Crystal	System	Method	Remark	Result
rock salt GaN with Mg on 16.7% of the cation sites and Ge on 16.7% of the cation sites	stress-free, one quasi-random Ga32Mg8Ge8N48 cell	r2SCAN+rVV10	the same calculation in HSE06 missed its lab check	calculated band gap (counting any defect levels) 1.40 eV
partially F-substituted Ge(100)-(2×1) with one OH and one H per dimer and all OH on the same side of the row, 2.3 OH nm⁻² exchanged for F	reaction OH(surface) + 1/2 F2(g) → F(surface) + 1/2 O2(g) + 1/2 H2(g), 1.28 nm² cell	r2SCAN+rVV10	this method missed its lab check on metals	mean reaction energy (from zero up to this coverage) -0.61 eV
amorphous indium gallium zinc oxide with an atomic ratio of In:Ga:Zn = 5:1:6	Zn atom (bonded to 4 O; 3.79 Å from the defect) at an O vacancy (charge +2; the missing O was bonded to 1 In and 3 Zn; nearest metals Zn at 2.2 Å, In at 2.3 Å, Zn at 2.3 Å, Zn at 2.9 Å and Zn at 3.7 Å)	LAK on r2SCAN geometries	such values missed their lab check; a learned potential made the glass; includes a lasting rearrangement of the glass	quadrupole coupling C_Q of ⁶⁷Zn 17.5 MHz
CH3OH adsorbed on Rh(111) precovered with hexafluoroacetylacetonate at 1.3 per nm²	1.57 nm² cell, hfac: hexafluoroacetylacetonate	rev-vdW-DF2	this method missed its lab check on clean surfaces	adsorption energy (negative if bound) -1.16 eV